DFT results

| Crystal | Symmetry | Theory | Theoretical band gap [eV] |
|---|---|---|---|
| Cs3RbBr4F4 | #38 | DFT-HSE06 | 3.9 |